DFT results

A two-dimensional structure of GaSF [#156] (thickness 1 layer) was studied in r2SCAN+D3(BJ), where its mean nearest-neighbour (NN) spacing equals 1.916 Å, its height difference Δz between the highest and lowest atoms equals 2.703 Å and its length of lattice vector a equals 3.620 Å. Within DFT (r2SCAN), the Nb₂Co₃Ag (010) surface [#40] (8.3 Å slab) is found to have a mean nearest-neighbour (NN) spacing of 2.399 Å, a separation of the film's two opposite outermost atomic planes of 7.064 Å and a shortest interatomic distance of 2.306 Å. Within DFT (r2SCAN), the FeSb₂O₆ (100) surface [#136] (4.7 Å slab) is found to have a mean nearest-neighbour (NN) spacing of 1.936 Å, a separation of the film's two opposite outermost atomic planes of 4.262 Å and a shortest interatomic distance of 1.896 Å. the Sc₆Cu₅Zn (010) surface [#65] (13.7 Å slab) was studied in DFT (r2SCAN), where its mean nearest-neighbour (NN) spacing equals 2.689 Å, its separation of the film's two opposite outermost atomic planes equals 11.72 Å and its shortest interatomic distance equals 2.641 Å. the YCu₂Zn (100) surface [#62] (10.2 Å slab) was studied in DFT (r2SCAN), where its mean nearest-neighbour (NN) spacing equals 2.542 Å, its separation of the film's two opposite outermost atomic planes equals 9.246 Å and its shortest interatomic distance equals 2.436 Å. Within DFT (r2SCAN), the (110) surface of Cu2HfS3 [C2/m] (7.2 Å film) is found to have a mean nearest-neighbour (NN) spacing of 2.266 Å, a separation of the film's two opposite outermost atomic planes of 7.276 Å and a shortest interatomic distance of 2.204 Å. The (100) surface of Zr2TaGe2 [P4/mbm] (6.9 Å film) was studied in DFT (r2SCAN), where its mean nearest-neighbour (NN) spacing equals 2.694 Å, its separation of the film's two opposite outermost atomic planes equals 5.627 Å and its shortest interatomic distance equals 2.630 Å. the Sc₂Ni₃Si (101̄0) surface [#194] (4.3 Å slab) was studied in DFT (r2SCAN), where its mean nearest-neighbour (NN) spacing equals 2.479 Å, its separation of the film's two opposite outermost atomic planes equals 3.102 Å and its shortest interatomic distance equals 2.352 Å. Within DFT (r2SCAN), the MnAuO₃ (100) surface [#11] (17.8 Å slab) (remark: not the ground state) is found to have a mean nearest-neighbour (NN) spacing of 1.901 Å, a separation of the film's two opposite outermost atomic planes of 16.15 Å and a shortest interatomic distance of 1.669 Å. A two-dimensional structure of ordered GeS₀.₅Se₀.₅ [#14] (2 monolayers) was studied in rev-vdW-DF2, where its mean nearest-neighbour (NN) spacing equals 2.475 Å, its height difference Δz between the highest and lowest atoms equals 8.033 Å and its average interlayer distance d equals 5.395 Å. A (100) thin film of Ba₂As (~10 Å thick, outermost Ba replaced by Ca) was studied in DFT (PBEsol), where its mean nearest-neighbour (NN) spacing equals 3.253 Å, its height difference Δz between the highest and lowest atoms equals 8.527 Å and its nearest-neighbour separation between a substitutional atom and the host film equals 3.239 Å. Within DFT (r2SCAN), the MgTaRuIr (110) surface [#216] (15.4 Å slab) is found to have a mean nearest-neighbour (NN) spacing of 2.644 Å, a separation of the film's two opposite outermost atomic planes of 14.10 Å and a shortest interatomic distance of 2.559 Å. the Rh₃Al₄ (101̄1) surface [#166] (10.7 Å slab) was studied in DFT (r2SCAN), where its mean nearest-neighbour (NN) spacing equals 2.469 Å, its separation of the film's two opposite outermost atomic planes equals 9.544 Å and its shortest interatomic distance equals 2.420 Å. Within DFT (PBEsol), a (100) thin film of BaPdSn₃ (~10 Å thick, outermost Pd replaced by Ni) is found to have a mean nearest-neighbour (NN) spacing of 2.783 Å, a height difference Δz between the highest and lowest atoms of 7.525 Å and a nearest-neighbour separation between a substitutional atom and the host film of 2.438 Å. Within DFT (r2SCAN), the Fe₃Ni₈ (110) surface [#12] (9.5 Å slab) is found to have a mean nearest-neighbour (NN) spacing of 2.413 Å, a separation of the film's two opposite outermost atomic planes of 8.977 Å and a shortest interatomic distance of 2.358 Å. The (100) surface of Nb2RuSi2 [P4/mbm] (12.1 Å film) was studied in DFT (r2SCAN), where its mean nearest-neighbour (NN) spacing equals 2.490 Å, its separation of the film's two opposite outermost atomic planes equals 11.20 Å and its shortest interatomic distance equals 2.330 Å.